Calculated properties

| crystal | symmetry | case | theory | remark | result |
|---|---|---|---|---|---|
| clean (0001) facet of Ru | - | reaction SiH3(nBu) → C4H11Si* + H* (by C-H scission; SiH3(nBu) = butylsilane), 1.01 nm² cell | r²SCAN+rVV10 | not checked against measurements; other bonds change too | reaction energy from the separated reactants to the adsorbed products -2.97 eV |
| hexagonal titanium aluminum carbide (Ti<sub>2</sub>AlC) | P6<sub>3</sub>/mmc | molybdenum diffusion via vacancies, on Al's site, paired with a vacancy of Al | r²SCAN | - | transition-state molybdenum magnetic moment 0.02 Bohr magnetons; relaxation volume at the saddle point -1.2 Å3; closest Mo-Ti contact in the saddle-point configuration 2.72 angstrom; closest Mo-Al contact in the saddle-point configuration 2.77 angstrom |
| tetragonal PbTiO3 | P4mm | Nb on Ti's site | DD-RSH-CAM | a further charge may be stable; this method missed its lab check | highest thermodynamically stable charge state 1 e; lowest stable charge state q 0.00 e |
| pristine TiN (100) facet | - | surface Ti atom (bonded to 5 N, and to N of the adsorbate; 0.1 Å below the adsorbate-free surface's top heavy atom) beside intact adsorbed NF3, coverage 0.86 per nm² | r²SCAN ΔSCF on r²SCAN+rVV10 geometries | its lab check passed, but had no case like this; at best metastable, as a reacted form is lower | E<sub>B</sub>(Ti 2p3/2) − E<sub>B</sub>(substrate Ti 2p3/2) -0.02 eV; Ti 2p3/2 initial-state shift vs. the substrate line 0.04 eV; final-state (screening) contribution to the Ti 2p3/2 binding energy shift from the substrate line -0.06 eV |
| (101) surface of α-cristobalite SiO<sub>2</sub> with 4.9 Q³ silanols/nm² | - | band of the Mo-O stretch of O bonded to Mo and Si (mixed with the Si-O stretch of O bonded to Mo and Si; one mode per cell) at the reacting site before the step O-MoCl4* + NH3 → O-MoCl3(NH2)* + HCl (earlier: MoCl5 binds at O-H and loses Cl as HCl), 1.6 nm² cell | GGA-PBEsol | not checked against measurements | infrared intensity per cell for polarization perpendicular to the surface 380 km/mol |
| gas-phase reaction BPhCl2 → BCl2 + Ph | - | - | a collision-limit estimate on r²SCAN-D4//PBE0-D3(BJ) | not checked against measurements | upper bound on log10(k∞/s⁻¹) at 200 °C -31.2; upper bound on log10(k∞/s⁻¹) at 300 °C -22.3; upper bound on log10(k∞/s⁻¹) at 400 °C -16.1 |
| O on As's site in free-standing monolayer arsenene (buckled honeycomb) | - | - | dielectric-dependent range-separated hybrid r²SCAN | such values missed their lab check | (0/+1) level relative to the valence band maximum 0.38 eV; (0/+1) level's depth below the conduction band minimum 2.71 eV; ε(+1/0) vs. vacuum -5.92 eV; (−1/0) level relative to the valence band maximum 2.19 eV; (−1/0) level's depth below the conduction band minimum 0.90 eV; ε(0/-1) vs. vacuum -4.11 eV |
| the aqueous cleavage of the Si-O bond of Si(CH3)3-OSiH3 (a cluster model of a low-k organosilicate) by OH⁻ with N(CH3)4⁺ | - | 3 further explicit waters, etchant at 1 mol/L, its parts already together, associative path | ωB97M-V/SMD//B3LYP-D4 | this method missed its lab check | gas-phase electronic term ΔE‡_gas of the Gibbs energy of activation at 25 °C -26.3 kJ/mol; implicit-solvent correction to the activation free energy at 25 °C 30.2 kJ/mol; zero-point correction to the Gibbs free energy barrier at 25 °C 9.4 kJ/mol; thermal contribution to the activation enthalpy (excluding zero-point energy) at 25 °C -1.2 kJ/mol; -TΔS term in the Gibbs free energy barrier at 25 °C 56.3 kJ/mol |
| dissociative electron attachment to gas-phase IrO<sub>2</sub>Br yielding IrOBr⁻ + O | - | - | r²SCAN-D4//ωB97X-D3(BJ) | not checked against measurements; a ground state's spin is unsure | thermochemical threshold E<sub>th</sub>(0 K) 2.74 eV |
| decomposition of adsorbed CoH(PF<sub>3</sub>)<sub>3</sub> to adsorbed CoH(PF<sub>3</sub>)<sub>2</sub> and adsorbed PF<sub>3</sub> on Co/Si-terminated CoSi(100) | - | - | harmonic transition-state theory on RPBE//rev-vdW-DF2 | - | log10 k<sub>f</sub>(200 °C) in s⁻¹ 8.9; log10 k<sub>f</sub>(300 °C) in s⁻¹ 9.5; log10 k<sub>f</sub>(400 °C) in s⁻¹ 10.0; log₁₀(k_−1/s⁻¹), reverse step, per site with θ = 1 for each reacting adsorbate, T = 300 °C -2.3 |
| CoSi2 | Fm-3m | Pt on Co's site, rich limits set by the pure elements or spontaneous vacancies, ignoring other compounds | PBEsol on r²SCAN geometries | not checked against measurements | Pt impurity formation energy in the Co-rich limit, referenced to bulk Pt 0.18 eV; Pt impurity formation energy in the Si-rich limit, referenced to bulk Pt -1.55 eV |
| missing O atom near the interface of amorphous Al<sub>2</sub>O<sub>3</sub> with amorphous InGa<sub>3</sub>Zn<sub>2</sub>O<sub>8</sub> | - | 6.5 Å into the amorphous InGa3Zn2O8 from interface 2, at a site bonded to 1 Ga + 2 In + 1 Zn | TASK | one site in one model; a metastable level in HSE06; the same calculation in HSE06 missed its lab check | +1/0 trap level above the valence band edge of amorphous InGa<sub>3</sub>Zn<sub>2</sub>O<sub>8</sub> 1.23 eV |
| bare amorphous InGaZnO4 | - | etch step *Zn + *OH + HF(g) → *Zn-F + H2O(g) (HF turning OH into H2O, with its F going to Zn; once the site has reacted with 1 HF), 1.16 nm² cell | rev-vdW-DF2//r²SCAN+rVV10 | not checked against measurements; a barrierless path may exist; one patch of a glass that a learned potential made; the saddle may be that of another motion | forward barrier measured from an intermediate 0.28 eV; transition state energy with respect to the separated reactants 0.06 eV |
| tetragonal Ru-Al compound Ru<sub>2</sub>Al<sub>3</sub> | I4/mmm | carbon interstitial (C<sub>i</sub>) | r²SCAN | not checked against measurements | ΔE<sub>f</sub> relative to the most stable C site (Ru-rich limit set by E<sub>f</sub> = 0 for a native defect) 0.60 eV; ΔE<sub>f</sub> relative to the most stable C site (Al-rich limit set by E<sub>f</sub> = 0 for a native defect) 0.00 eV; formation energy relative to the most stable C site, at the midpoint of the chemical potential range 0.00 eV |
| β-Ga<sub>2</sub>O<sub>3</sub> | - | iron-for-gallium substitution (Fe<sub>Ga</sub>), on the Ga site with 6 O neighbours at a mean 2.00 Å, net spin 5 μB at charge 0 and 4 μB at charge -1 | HSE | the host also self-traps holes; this level is far from its measurements; such barriers missed their lab check, and real ones can be far lower | classical barrier for hole capture at charge state -1 (configuration-coordinate diagram) 2.02 eV; E<sub>b</sub> (Marcus), hole capture, q = -1 2.07 eV |
| tetragonal Cu-Al compound CuAl<sub>2</sub> | I4/mcm | slip along [001] on the (110) plane, between atomic planes 1.35 Å apart | PBEsol on r²SCAN geometries | not checked against measurements | unstable stacking energy, atoms relaxed only perpendicular to the fault plane 755 mJ/m² |
| gas-phase reaction MoO2(NMe2)2 → MoO2(NMe2) + NMe2 | - | - | CCSD(T)//PBE0-D3(BJ) | not checked against measurements | BDE at 298 K 329.8 kJ/mol |
| EtSH adsorbed on fluorinated monoclinic HfO2(001), with 7.6 bridging F per nm² | - | coverage 0.95 per nm², intact | RPBE-D3//r²SCAN+rVV10 | not checked against measurements; one of several forms of this termination; the surface is metastable, as it has a lower form | E<sub>ads</sub> (negative for stable adsorption) -0.98 eV |
| zinc-blende BP | F-43m | Ta on B's site, neutral, 2 unpaired electrons | HSE | from a small supercell, whose images affect the defect strongly | distance between Ta and its 4 nearest P neighbours 2.29 angstrom; radial force constant k<sub>r</sub> between Ta and each of its 4 nearest P neighbours 19.2 eV/Å² |
| tetragonal (P4mm) PbTiO<sub>3</sub>(001) sandwiched between short-circuited Pt(001) electrodes | - | 17 cation planes thick, ending in TiO2, at -2% biaxial strain, fcc Pt strained to fit the film, abrupt single-domain model | r²SCAN+rVV10 | not checked against measurements | principal strain ε<sub>min</sub> of the electrode constrained to the film lattice (negative if compressive) -3.4 %; electrode ε<sub>1</sub> (higher principal value, matched to film, tensile +) -3.4 % |
| Ir(acac)3 adsorbed on Ir(111) precovered with 3.7 NH per nm² | - | 1.61 nm² cell, acac: acetylacetonate | RPBE//rev-vdW-DF2 | the same calculation in rev-vdW-DF2 missed its lab check on clean surfaces; the search may have missed a lower arrangement of the layer | adsorption energy (negative values indicate binding) 0.35 eV |
| cubic magnesium oxide (MgO) | Fm-3m | sulfur-for-oxygen substitution (S<sub>O</sub>) | HSE | a further charge may be stable | lowest stable charge state q 0.00 e |
| β-Si3N4 | P63/m | N on Si's site, net spin 0 μB at charge -1 and 1 μB at charge -2 | DD-r²SCAN | such values missed their lab check | E<sub>em</sub> for electron capture at q = -1 (vertical, if radiative) 2.43 eV; vertical photoionization energy for electron emission from charge state -2 4.80 eV; photon energy of vertical emission on hole capture at charge -2, if radiative 2.15 eV; vertical optical ionization energy, hole to the valence band, initial charge state -1 4.52 eV |
| amorphous In-Zn oxide (In:Zn = 5:1) | - | O atom (bonded to 4 In; 3.85 Å from the defect) at interstitial H (charge -1; as a hydroxyl; nearest metals In at 2.6 Å, In at 2.7 Å, In at 2.8 Å, In at 2.9 Å and In at 2.9 Å) | LAK on r²SCAN geometries | such values missed their lab check; a learned potential made the glass; it may ionize in a larger cell; metals trap two of the electrons, and in HSE06 such forms are almost never as stable as charge +1; includes a lasting rearrangement of the glass | ¹⁷O C_Q 2.43 MHz |